Calculated properties

* monoclinic hafnium oxide, complex formed by Ca at the Hf position and W at the Hf position, charge -1, spin 1/2, about C1 symmetry, nucleus: O with 1 W at 1.94 Å and 2 Hf at 2.14 to 2.16 Å, 1.94 Å from the atom with the most spin: HSE06 oxygen-17 hyperfine interaction tensor eigenvalue closest to zero 6.56 MHz, oxygen-17 hyperfine interaction tensor eigenvalue with the middle absolute value -7.07 MHz, oxygen-17 hyperfine interaction tensor eigenvalue farthest from zero 10.5 MHz, core spin-polarisation contribution to A_iso(¹⁷O) 0.82 MHz
* alpha-Al2O3 (R-3c), Y on Al's site next to interstitial O, charge -1, spin 1/2, about C1 symmetry, nucleus: O with 3 Al at 1.79 to 1.90 Å and 1 Y at 2.11 Å, 3.86 Å from the atom with the most spin: HSE06 (remark: this charge is never the stable one) oxygen-17 hyperfine interaction tensor eigenvalue closest to zero -5.70 MHz, oxygen-17 hyperfine interaction tensor eigenvalue with the middle absolute value -5.71 MHz, oxygen-17 hyperfine interaction tensor eigenvalue farthest from zero -22.6 MHz, core spin-polarisation contribution to A_iso(¹⁷O) 4.20 MHz